Relaxed structures from a DFT study of amorphous Ru30Al45N25; melt-quenched

They can include metastable forms, forms that only their symmetry keeps from distorting, and reference structures, such as a clean host or a free molecule. Many lattices were held, and may come from another functional. Learned potentials proposed many of the starting structures, and made any amorphous part.

A cell of the glass (63 Al, 35 N and 42 Ru atoms), relaxed in PBEsol with its volume free:
140
Lattice="12.2032 0 0 0 12.2032 0 0 0 12.2032" pbc="T T T"
N 2.516 0.226 0.152
Ru 11.312 2.354 0.152
Al 6.443 4.198 0.216
Al 5.705 6.851 0.238
N 7.167 10.281 0.151
N 2.192 6.224 0.542
Ru 9.087 9.737 0.554
Ru 1.669 1.871 0.687
Ru 10.464 7.729 0.711
Al 1.846 9.069 0.679
Al 5.844 11.503 0.763
Al 4.018 2.96 0.886
Al 11.573 4.949 0.946
Al 8.959 1.981 0.978
Ru 6.301 1.814 1.105
Ru 11.703 9.807 1.221
Al 8.473 5.059 1.403
Ru 0.62 7.012 1.445
Ru 2.035 4.53 1.509
Ru 7.924 7.468 1.474
Ru 3.852 0.491 1.615
Ru 1.665 11.419 1.585
Ru 3.369 6.986 1.913
Al 11.651 0.714 2.04
Ru 4.069 9.93 2.068
Ru 7.025 9.852 2.168
N 9.58 0.556 2.271
Al 7.679 0.223 2.438
Ru 6.018 5.382 2.366
Ru 0.311 3.066 2.485
Ru 10.083 3.666 2.612
Al 9.886 10.863 2.588
Ru 10.052 6.414 2.739
Al 5.614 7.822 2.653
Al 7.51 3.151 2.915
Al 2.423 1.847 3.079
Ru 1.657 9.214 3.142
Al 3.707 4.798 3.356
Al 11.495 8.402 3.412
Ru 8.827 8.743 3.541
Al 5.028 1.81 3.656
Ru 12.194 11.097 3.716
Al 5.513 11.168 3.721
Al 1.752 6.809 3.758
Ru 2.81 11.535 3.811
N 11.726 1.392 3.897
Ru 11.969 5.338 3.885
Ru 7.81 6.55 3.999
Al 9.896 0.915 4.182
Ru 7.994 11.032 4.444
N 6.498 2.728 4.452
Al 3.683 8.981 4.516
Ru 6.428 8.925 4.638
Al 6.391 4.565 4.737
Ru 9.314 4.663 4.653
N 5.252 0.377 4.909
Al 12.001 3.066 4.933
N 2.943 4.409 5.044
Al 0.928 0.727 5.096
Al 10.37 10.09 5.226
Ru 10.244 7.018 5.315
Ru 2.693 2.393 5.404
Al 6.74 1.355 5.712
Ru 0.439 7.795 5.676
Al 1.28 10.17 5.702
N 4.759 8.191 5.8
N 3.129 10.458 5.767
Al 1.354 5.195 5.924
Ru 8.868 0.122 6.326
Al 9.478 2.636 6.297
N 5.638 5.088 6.318
Ru 8.191 8.101 6.272
Al 4.183 11.936 6.289
Ru 10.986 4.829 6.545
Al 5.867 6.933 6.584
Al 6.912 10.502 6.64
Al 3.864 4.731 6.652
Ru 11.734 11.745 6.685
N 3.305 1.149 7.055
Al 4.073 9.369 7.099
Al 8.659 5.766 7.265
N 6.239 2.08 7.414
Ru 12.073 2.71 7.431
N 2.449 5.612 7.397
Ru 9.531 9.877 7.519
N 5.247 10.859 7.465
Al 1.612 0.917 7.701
Al 6.13 3.924 7.713
Al 11.961 9.387 7.72
Al 1.774 7.272 7.812
Ru 11.328 6.8 7.878
Ru 10.414 1.064 8.212
Al 4.503 1.943 8.223
N 9.257 11.661 8.212
Al 7.718 1.334 8.32
N 4.314 3.812 8.426
N 5.581 7.14 8.448
N 3.022 8.555 8.427
Al 7.045 8.374 8.521
N 7.546 4.786 8.614
Ru 9.531 3.578 8.653
Ru 9.515 7.792 8.808
Al 2.668 4.615 8.973
N 1.14 3.499 9.167
Al 11.93 4.71 9.159
Al 0.023 11.725 9.163
N 0.502 6.653 9.303
Al 5.543 11.138 9.301
N 0.345 9.919 9.508
N 1.54 0.555 9.581
Al 6.537 6.065 9.638
Al 4.141 7.478 9.622
N 6.891 9.871 9.568
N 7.05 0.253 9.699
Al 2.256 9.698 9.71
Al 8.311 11.085 9.805
N 4.488 1.367 9.997
N 7.846 7.401 10.036
Al 7.62 3.605 10.193
N 3.023 6.006 10.166
N 3.872 10.755 10.226
Al 10.078 1.809 10.398
Al 0.81 2.138 10.405
Al 3.129 0.242 10.553
Ru 5.055 3.305 10.613
Al 11.122 9.287 10.679
Ru 11.21 6.59 10.866
Al 1.598 6.945 10.943
Al 6.14 1.193 10.96
N 9.728 10.653 10.955
Al 10.084 4.284 11.095
N 5.586 5.402 11.149
N 5.201 8.118 11.14
Al 6.934 8.851 11.133
N 2.404 8.631 11.199
Al 8.709 6.612 11.44
N 8.268 4.693 11.664
Al 3.7 5.253 11.709
Al 4.085 9.489 11.682
Al 10.84 11.783 12.006

A cell of the glass (63 Al, 35 N and 42 Ru atoms), relaxed in PBEsol with its volume free:
140
Lattice="12.1892 0 0 0 12.1892 0 0 0 12.1892" pbc="T T T"
N 2.527 0.349 0.135
Ru 11.222 2.123 0.07
Al 6.44 4.138 0.121
Al 5.69 6.797 0.192
N 7.126 10.368 0.255
N 2.259 6.18 0.542
Al 1.703 9.15 0.592
Ru 9.035 9.731 0.625
Ru 1.737 2.04 0.703
Ru 10.399 7.683 0.783
Al 5.697 11.541 0.791
Al 11.597 4.921 0.861
Al 8.904 1.918 0.959
Ru 6.292 1.803 1.065
Al 4.114 3.036 1.107
Al 8.382 5.069 1.329
Ru 11.609 9.738 1.295
Ru 0.63 6.988 1.36
Ru 7.827 7.467 1.433
Ru 1.545 11.512 1.502
Ru 2.036 4.551 1.572
Ru 3.716 0.562 1.762
Ru 3.322 7.081 1.913
Ru 4.022 9.918 2.025
Al 11.606 0.615 2.207
Ru 6.962 9.889 2.219
N 9.525 0.535 2.31
Ru 5.927 5.299 2.259
Al 7.612 0.208 2.448
Ru 0.212 3.014 2.358
Ru 10.008 3.682 2.5
Ru 9.896 6.349 2.739
Al 5.591 7.788 2.658
Al 9.811 10.869 2.683
Al 7.437 3.154 2.87
Ru 1.639 9.162 3.059
Al 2.356 1.985 3.265
Al 3.707 4.893 3.376
Al 11.48 8.196 3.416
Ru 8.768 8.731 3.501
Al 5.102 1.685 3.608
Ru 11.954 5.321 3.727
Al 1.719 6.804 3.728
Ru 12.105 10.803 3.79
Al 5.422 11.136 3.759
Ru 2.644 11.433 3.772
N 11.619 1.567 3.915
Ru 7.682 6.547 3.936
Al 9.711 1.418 4.06
N 6.436 2.731 4.436
Al 3.686 8.934 4.448
Ru 8 11.061 4.505
Ru 9.216 4.579 4.585
Al 6.378 4.56 4.737
Ru 6.425 8.918 4.662
Al 0.071 3.104 4.862
N 5.293 0.359 4.985
Al 0.743 0.586 5.044
N 3.05 4.268 5.033
Ru 10.023 6.905 5.238
Al 10.27 9.805 5.256
Al 6.797 1.381 5.696
Ru 2.447 2.408 5.706
Ru 0.288 7.498 5.724
N 3.052 10.367 5.725
N 4.713 8.137 5.759
Al 1.241 9.876 5.764
Al 1.505 5.19 5.876
Al 4.082 11.876 6.237
Ru 9.061 0.332 6.256
Ru 11.177 4.942 6.304
N 5.663 5.089 6.346
Ru 8.186 8.163 6.272
Al 9.634 2.836 6.369
Al 5.867 6.954 6.578
Al 6.855 10.644 6.63
Al 3.918 4.642 6.661
Ru 11.639 11.421 6.656
N 3.269 1.064 7.135
Al 4.023 9.295 7.063
Al 8.642 5.796 7.178
N 6.361 2.071 7.428
Ru 0.179 3.106 7.447
N 2.542 5.576 7.398
N 5.153 10.823 7.465
Ru 9.238 10.06 7.556
Al 1.504 0.832 7.653
Al 6.162 3.917 7.739
Al 1.723 7.183 7.79
Al 11.744 9.203 7.833
N 10.038 11.795 7.86
Ru 11.161 6.692 8.02
Ru 10.901 1.363 8.054
Al 8.035 1.565 8.172
Al 4.617 1.818 8.189
N 4.356 3.686 8.412
N 5.573 7.301 8.418
N 2.934 8.516 8.391
Ru 9.662 3.892 8.624
N 7.539 4.915 8.576
Al 6.964 8.635 8.574
Ru 9.443 7.927 8.791
Al 2.758 4.566 8.965
Al 0.021 11.686 9.221
N 1.256 3.509 9.271
N 0.465 6.611 9.314
Al 5.213 11.14 9.311
Al 12.016 4.69 9.385
N 0.252 9.869 9.54
N 1.577 0.52 9.558
Al 6.535 6.207 9.582
Al 4.083 7.48 9.587
Al 2.152 9.623 9.694
N 6.745 10.148 9.727
Al 8.407 11.05 9.752
N 8.077 0.712 9.877
N 4.863 0.922 9.87
N 7.81 7.579 10.04
Al 7.642 3.73 10.076
N 3.039 5.965 10.148
Al 9.81 1.603 10.246
N 3.682 10.646 10.249
Al 0.784 2.064 10.374
Ru 5.175 3.128 10.528
Al 3.153 0.21 10.559
Al 11.079 9.207 10.756
Al 6.573 1.146 10.921
Ru 11.211 6.51 10.931
N 5.589 5.308 11.01
Al 1.596 6.859 10.952
N 9.744 10.589 10.986
Al 10.041 4.12 11.148
N 5.172 8.085 11.107
N 2.336 8.552 11.177
Al 6.861 8.946 11.217
Al 8.711 6.656 11.378
N 8.249 4.715 11.601
Al 3.724 5.151 11.657
Al 4.001 9.403 11.691
Al 10.819 11.748 12.061

A cell of the glass (63 Al, 35 N and 42 Ru atoms), relaxed in PBEsol with its volume free:
140
Lattice="12.2356 0 0 0 12.2356 0 0 0 12.2356" pbc="T T T"
Al 12.117 6.101 0.038
Al 3.864 1.43 0.075
N 5.318 5.404 0.061
Al 9.289 7.003 0.102
N 6.957 10.424 0.23
Ru 7.817 1.814 0.319
Al 2.408 8.083 0.287
Al 12.008 9.168 0.328
N 0.937 4.633 0.512
N 7.886 3.84 0.632
N 2.386 9.985 0.621
N 0.696 7.614 0.735
N 10.431 5.736 0.76
N 3.533 3.023 0.92
Ru 8.746 11.59 0.898
N 4.524 12.103 0.853
Al 6.348 12.066 0.917
Al 1.522 11.661 1.11
Al 9.649 4.101 1.242
N 8.494 8.313 1.173
Al 4.992 4.058 1.505
Al 5.245 6.641 1.52
N 3.678 7.702 1.633
Al 11.13 11.47 1.582
Ru 12.146 1.642 1.791
Al 7.012 9.316 1.775
N 11.58 9.563 2.129
Al 3.222 9.517 2.256
Al 0.698 4.506 2.375
Al 9.912 8.544 2.39
Ru 9.641 1.192 2.514
Ru 7.245 3.402 2.522
Al 0.338 7.716 2.594
Al 2.917 2.481 2.662
Al 4.477 0.066 2.771
Ru 10.709 5.938 2.96
Ru 7.068 0.884 3.058
Al 3.172 6.682 3.25
Ru 10.824 3.275 3.316
Ru 5.247 8.39 3.25
Ru 1.578 0.253 3.409
Al 8.872 11.059 3.42
Al 0.491 10.221 3.529
Ru 5.248 5.321 3.611
Al 8.356 5.427 3.654
Ru 5.209 2.587 3.983
Ru 6.348 10.823 3.972
N 9.592 9.374 4.098
Al 11.417 0.364 4.165
Ru 0.828 2.694 4.193
Ru 2.607 4.366 4.265
Ru 0.795 6.12 4.436
Ru 3.547 10.65 4.4
Al 8.6 2.688 4.481
Ru 2.183 8.608 4.458
Al 10.4 7.595 4.697
N 6.673 8.817 4.695
Ru 3.434 1.066 4.941
Al 5.976 6.996 5.21
Ru 9.002 0.406 5.367
Al 10.899 4.815 5.389
Al 6.348 0.695 5.458
Ru 7.019 4.361 5.47
Al 8.384 9.132 5.538
Ru 10.99 10.268 5.453
Ru 10.812 2.295 5.732
Al 4.611 4.565 5.893
Ru 0.267 8.416 5.885
Al 1.465 10.947 5.927
Ru 0.997 1.144 6.029
Ru 3.168 6.536 6.078
N 9.13 7.484 6.071
Al 6.017 9.497 6.367
Ru 4.631 11.528 6.468
Al 2.463 3.183 6.642
Al 3.625 9.051 6.608
N 5.1 7.801 6.711
Ru 4.978 2.357 6.801
Al 8.197 6.038 6.76
Al 0.992 5.546 6.884
Ru 11.259 12.133 6.88
N 7.863 0.625 6.984
Al 7.553 2.567 7.023
Al 10.614 7.109 7.24
N 7.665 9.805 7.206
Ru 0.017 3.308 7.423
Ru 2.952 0.704 7.481
Ru 9.743 4.166 7.591
Al 6.894 11.48 7.84
Ru 9.502 1.368 7.874
Al 11.321 9.748 8.046
N 2.11 6.484 8.074
Al 5.52 6.674 8.11
Al 1.522 8.322 8.069
Ru 3.57 4.803 8.275
Al 5.932 4.025 8.428
N 7.479 6.86 8.388
N 3.116 9.196 8.395
Al 8.362 8.655 8.469
Ru 0.686 1.067 8.58
N 10.168 8.307 8.604
Al 3.806 10.894 8.861
Al 3.943 2.426 9.068
Al 11.449 4.879 9.326
Al 8.44 5.427 9.326
N 0.419 9.055 9.382
Ru 10.863 12.212 9.38
Ru 11.061 2.514 9.727
Ru 1.494 3.226 9.663
N 6.9 11.853 9.711
Ru 0.722 10.925 9.8
N 7.138 4.078 9.864
Al 1.714 6.21 9.927
N 5.244 7.205 9.892
Al 3.897 8.477 9.927
Ru 2.58 0.574 10.039
Al 8.541 2.741 9.984
Al 11.273 7.99 10.051
Al 7.013 7.408 10.216
N 7.696 9.085 10.211
N 2.87 4.725 10.346
N 12.097 6.307 10.359
Al 8.611 12.203 10.449
N 4.555 10.121 10.521
Al 6.299 1.179 10.6
N 4.524 1.578 10.605
Al 6.381 10.324 10.672
Al 4.22 5.994 10.874
N 2.826 7.34 10.933
N 8.159 6.249 11.076
Ru 0.379 0.816 11.259
Ru 10.745 10.911 11.391
Al 7.005 4.836 11.605
N 10.448 8.567 11.609
Al 8.681 9.462 11.806
Al 3.548 11.032 11.799
Al 12.16 3.224 11.892
Al 2.419 3.883 11.95
N 2.254 0.477 12.008
Al 10.252 1.302 12.121

A cell of the glass (63 Al, 35 N and 42 Ru atoms), relaxed in PBEsol with its volume free:
140
Lattice="12.245 0 0 0 12.245 0 0 0 12.245" pbc="T T T"
N 8.214 3.224 0.15
Ru 5.131 9.651 0.204
N 1.738 6.493 0.379
Al 9.911 9.432 0.401
N 1.302 9.564 0.488
Al 5.15 5.159 0.645
Al 12.207 6.908 0.612
Al 11.784 0.337 0.677
Al 7.13 1.644 0.713
N 3.802 11.189 0.685
N 10.436 11.23 0.732
Al 2.375 1.667 0.914
Al 12.025 3.551 0.878
Al 2.558 4.981 1.065
Ru 8.768 7.12 1.072
N 10.977 1.944 1.244
N 11.398 5.317 1.239
Ru 7.064 11.387 1.243
N 1.58 3.348 1.255
N 11.128 8.295 1.261
N 1.218 0.279 1.447
Ru 4.739 7.749 1.37
Al 4.895 0.128 1.544
Al 2.2 10.874 1.571
Al 7.272 8.924 1.717
Al 7.943 3.995 1.797
Ru 6.863 6.215 2.233
Al 0.354 9.166 2.189
N 3.679 1.338 2.292
Al 9.283 11.561 2.269
N 6.983 2.416 2.509
Ru 4.28 5.81 2.94
Al 10.345 7.924 2.967
Al 10.721 2.099 3.084
Al 11.833 5.525 3.071
N 5.847 11.928 3.187
Al 1.368 0.644 3.289
Al 2.863 8.046 3.291
Al 3.632 2.879 3.431
Ru 1.08 3.466 3.429
Ru 5.911 3.928 3.38
Al 8.928 5.558 3.648
Ru 5.521 8.245 3.567
N 10.524 11.193 3.596
Al 7.029 10.566 3.785
Ru 8.484 2.941 3.947
Al 4.057 0.184 3.974
Al 6.608 1.246 4.027
Ru 2.231 5.448 3.95
Ru 8.104 8.073 4.084
Ru 1.629 10.29 4.092
Ru 0.63 7.566 4.298
Ru 11.049 9.596 4.625
Ru 10.824 3.983 4.695
Al 6.434 6.083 4.706
Ru 4.142 9.858 4.748
Ru 11.814 12.059 4.764
Ru 9.172 11.807 4.982
Ru 10.448 6.738 5.203
Ru 0.16 2.108 5.287
Ru 4.307 4.772 5.342
Al 9.814 1.862 5.733
Ru 4.712 2.038 5.662
Ru 2.27 0.513 5.785
Al 6.67 3.447 5.774
Ru 2.33 3.243 5.938
Ru 0.368 5.321 5.876
Al 6.306 8.778 5.858
Ru 8.777 4.57 6.102
Al 9.017 9.319 6.07
Ru 2.424 8.854 6.159
Ru 2.464 6.504 6.281
N 7.985 11.188 6.3
Ru 0.632 10.643 6.481
Al 4.461 11.607 6.507
Ru 7.954 6.859 6.55
Al 12.041 8.079 6.651
Al 5.158 6.595 6.925
Ru 11.281 0.417 7.264
Ru 11.213 3.3 7.357
Al 10.61 5.673 7.546
Al 6.167 1.129 7.566
Ru 6.823 10.585 7.621
Al 8.828 0.069 7.675
Ru 1.136 1.835 7.715
Ru 4.604 9.052 7.699
Al 3.985 4.175 7.791
Ru 3.572 1.561 7.918
Ru 1.507 4.69 7.929
N 2.64 9.548 7.914
Ru 9.744 7.933 8.047
Al 8.801 3.166 8.053
Ru 2.329 11.585 8.105
Al 7.085 5.151 8.245
N 7.861 1.512 8.275
Al 11.316 10.061 8.335
Al 7.076 8.179 8.395
N 5.127 5.553 8.613
Al 3.426 6.978 8.748
N 11.615 1.843 8.761
N 10.112 11.474 8.802
Ru 4.92 11.625 8.976
Al 8.803 10.076 9.298
N 4.206 3.116 9.428
N 7.8 3.877 9.518
Al 1.807 9.209 9.509
Al 11.951 3.576 9.718
Al 11.445 7.772 9.706
Al 10.809 0.569 9.941
N 12.214 9.415 9.904
N 1.359 4.396 10.034
Al 5.403 9.342 10.04
Al 7.71 2.007 10.108
Al 1.583 0.589 10.208
N 2.428 7.589 10.221
N 2.097 10.947 10.247
Al 4.596 1.489 10.35
Al 4.947 4.682 10.288
Al 8.89 7.576 10.378
Al 2.742 3.362 10.688
Al 1.392 6.107 10.788
N 9.279 1.104 10.876
N 11.83 6.595 11.003
Al 6.349 11.761 11.049
N 12.194 0.126 11.087
Al 3.684 11.167 11.082
N 6.281 1.497 11.208
Al 7.852 4.653 11.201
N 2.81 1.569 11.305
N 11.108 3.591 11.346
Al 0.523 10.543 11.276
N 6.216 5.468 11.35
Ru 7.71 9.499 11.445
N 9.002 6.069 11.465
Al 10.656 5.348 11.711
N 3.746 4.492 11.806
Al 6.561 7.231 11.897
Al 8.924 11.768 11.89
Al 9.851 2.43 12.061
Al 2.626 8.12 12.193
